Calculated properties

Formula, Space group, Case, Method, Remark, Calculated gap between the highest occupied and lowest unoccupied levels [eV]
Cu2ZnSnSe4, I-42m, "P substituting for Sn, 1 in 4", hybrid DFT (HSE06), -, 0.000
rhombohedral Sb₁₃SeTe₂₁, R3, -, TM, "doubtful: the moment doesn't fit the electron count, so bands are partly filled on this k-mesh", 0.000
trigonal MgRbSbBr₆, P312, "Te-for-Br substitution, 16.7% Te substitution", hybrid DFT (HSE06), -, 0.000
tetragonal VCu₃S₄, I4̄2m, "neutral missing Cu atom (site 1 of 2), 32 atoms/cell", DFT (PBEsol), -, 0.000